Simulation summary

| crystal | space group | case | theory | remark | result |
|---|---|---|---|---|---|
| tetragonal intermetallic BaPd2Sn2 | P4/nmm | (100) surface, 7.1 Å thin film | HISS+SOC | - | calculated band gap 0.00 eV |
| L12 PdCu3 | Pm-3m | Fe substituting for Cu, 1 in 24 | HSE06 hybrid DFT | doubtful: it includes the strain energy of another functional's geometry | substitution energy -0.05 eV |
| tetragonal cesium palladium mercury bromide (Cs2PdHgBr6) | I4/mmm | sulfur at the bromine position (next to 1 Pd), substitution level 1/24 | WC | doubtful | calculated widest gap near the Fermi level 0.475 eV |
| Ga2Ge2TeS | P2/m | - | rev-vdW-DF2 | - | mean distance from Te to its 3 nearest neighbours 2.684 Å; mean distance from S to its 3 nearest neighbours 2.414 Å |
| orthorhombic La4AsPTe2 | Pmm2 | - | DFT (PBEsol) | - | longitudinal speed of sound in a polycrystal 4.263 km/s; transverse speed of sound in a polycrystal 2.378 km/s; elastic Debye temperature 253.4 K |
| rhombohedral Ga7P6As | R3m | germanium at the gallium position (site 6 of 7), substitution level 1/21 | HSE12 | doubtful | net spin moment of the cell 0.500 μB; largest spin moment on one atom 0.060 μB |
| tetragonal intermetallic Mg4Zr5 | I4/mmm | (100) surface, 18.8 Å thin film | HSE06 hybrid DFT | - | density of states within about 0.2 eV of the Fermi level 0.838 states/eV per atom |
| 1T'-tantalum(IV) telluride | C2/m | antimony at the tellurium position (site 3 of 3), substitution level 1/18 | HSE06+D3(BJ) | - | substitution energy 0.90 eV |
| tetragonal titanium selenide (Ti5Se4) | I4/m | (110) surface, 20.3 Å thin film | DFT (PBEsol) | - | work function 3.61 eV |
| Hg2NiTeO6 | R-3 | neutral O vacancy, 40-atom cell | r2SCAN meta-GGA | not the ground state | net spin moment of the cell 8 μB; largest spin moment on one atom 1.704 μB |
| CoAsO4 | Imma | (110) surface, 10.0 Å film | HSE12 | - | calculated band gap 4.22 eV |
| monoclinic cesium aluminum telluride (CsAlTe2) | C2/c | (100) surface, 11.1 Å thin film | sX-LDA | doubtful: it includes the strain energy of another functional's geometry | surface energy 0.18 J/m² |
| tetragonal intermetallic MgY3Pd4 | P4/mmm | neutral palladium antisite on the magnesium site, pure-element reservoirs, 32-atom supercell | HSE06 hybrid DFT | doubtful: it includes the strain energy of another functional's geometry | formation energy 0.12 eV |
| orthorhombic Y3RhPd2InSn2 | Amm2 | (010) surface, 13.3 Å thin film | SevenNet-0 (machine-learned potential) | - | surface energy 0.96 J/m² |
| RuCo2Ni | P4/mmm | neutral O interstitial, 32-atom cell | r2SCAN meta-GGA | - | largest shift of a host atom 0.159 Å |
| orthorhombic intermetallic BaIr2Sn2 | Fddd | (010) surface, 5.8 Å thin film | r2SCAN+D3(BJ) | - | density of states within about 0.2 eV of the Fermi level 0.609 states/eV per atom |